HSE run on Sr2GeS4 [No. 40] finished: calculated band gap = 3.77 eV